First-principles data

[r2SCAN+rVV10] clean (10-10) surface of AlN, surface Al atom (bonded to 3 N, and to N of the adsorbate; 0.1 Å below the adsorbate-free surface's top heavy atom) beside reacted SiMe3(NMe2) (split into C4H12NSi (on Al and N) and CH3 (on Al)), coverage 1.08 per nm² (remark: other products may be lower): shortest Al–N bond length = 1.78 Å, d_max(Al–N) = 1.88 Å, Al(surface)-N(adsorbate) bond distance = 2.00 Å